Simulation summary

- YbRu2O6 (P-31m): r2SCAN maximum sphere-projected spin moment 1.34 μ_B